Crystal & Space group & Method & E$_f$ [eV/atom] & experimental value \\
\hline
Na4UO5 & I4/m & r2SCAN meta-GGA & -2.53 & formation enthalpy -2457 kJ/mol (298.15 K) \\
Pb2Cu(OH)4Cl2 & P4mm & r²SCAN+rVV10 & -1.18 & - \\
Ag$_2$F$_7$Zn$_2$ & Fd$\bar{3}$m, cubic & r2SCAN meta-GGA & -1.98 & - \\
Nb$_2$O$_{13}$Se$_4$ & Pc, monoclinic & r2SCAN meta-GGA & -1.53 & - \\